Computed values

Na3Li3Zn2NiO6 (space group P31m) was studied in MACE-MPA-0 (machine-learned potential), where its isotropic aggregate VS equals 3.284 km s⁻¹ and its Debye temperature ΘD from the average sound velocity equals 485.5 K.
Within r²SCAN, tetragonal Ir₂ScTiV (space group I-4m2, no. 119) is found to have a bulk elastic modulus of 177 GPa.
Within r²SCAN, a (001)-oriented surface of tetragonal Cu₄Ni₄Pd (space group I4/mmm, no. 139) (3.5 Å film) is found to have an average nearest-neighbour interatomic distance of 2.402 Å, a slab thickness d between the centres of the outermost atoms of 2.042 Å and a minimum nearest-neighbour distance of 2.322 Å.
Within HSE, a neutral O vacancy (VO) (next to 2 Ti) in cubic O₁₂Sr₄TaTi₃ (space group Im-3m, no. 229) (40-atom cell, from the pure elements) (remark: doubtful: it includes the strain energy of another functional's geometry) is found to have a defect formation enthalpy ΔHf of 6.3 eV.
Within r²SCAN+rVV10, a neutral In-on-Co antisite (InCo) in cubic CoInSb (space group F-43m, no. 216) (24-atom cell) is found to have a density of states within about 0.4 eV of the Fermi energy of 0.386 states/eV per atom.
The (100) surface of TaNbPd (space group P4/nmm) (8.2 Å film) was studied in WC, where its density of states within about 0.2 eV of the Fermi energy equals 0.933 states/eV per atom.
The (100) surface of MgZnO2 (space group P-4m2) (4.9 Å film) was studied in HSE, where its average nearest-neighbour interatomic distance equals 1.896 Å, its slab thickness d between the centres of the outermost atoms equals 3.252 Å and its minimum nearest-neighbour distance equals 1.862 Å.
Within optB86b-vdW, a (001)-oriented surface of tetragonal AgIn₄ (space group I4/m, no. 87) (9.8 Å film) (remark: doubtful: it includes the strain energy of another functional's geometry) is found to have a surface energy γ of 0.4 J m-2.
A (0001)-oriented surface of rhombohedral CoMgO₃ (space group R-3, no. 148) (9.0 Å film) was studied in r²SCAN+rVV10, where its largest single-site spin moment (m_max) equals 0.688 μB.
A neutral La vacancy in LaPt2Al3 (space group P6/mmm) (36-atom cell, from the pure elements) was studied in HSE (remark: doubtful: it includes the strain energy of another functional's geometry), where its defect formation enthalpy ΔHf equals 4.8 eV.
Within HISS, trigonal Cu₂MgSi₂Sr (space group P-3m1, no. 164) is found to have a density of states within about 0.4 eV of the Fermi energy of 0.327 states/eV per atom.
A neutral Nb-on-Zr antisite (Nb_Zr) in rhombohedral N₆Nb₄VZr (space group R3, no. 146) (48-atom cell, from the pure elements) was studied in HSE (remark: doubtful: it includes the strain energy of another functional's geometry), where its defect formation enthalpy ΔHf equals 1.0 eV.